Computed values

GeSe2 in the amorphous state, reaction Ge-Se + H2 → Ge-H + H-Se of one molecule with one Ge-Se bond, one typical bond, r = 2.36 Å, θ(Ge–Se–Ge) = 102°, nearest neighbors of attacked Ge: 4 Se, of leaving Se: 2 Ge by r²SCAN+rVV10 (remark: a learned potential made the glass) → ΔZPE of the pre-reaction complex (vs. free molecule + bare glass) 0.09 eV, transition-state ΔZPE with respect to the free molecule and the bare glass 0.06 eV, ZPE correction to the reaction energy (from the gas-phase molecule and pristine glass) 0.13 eV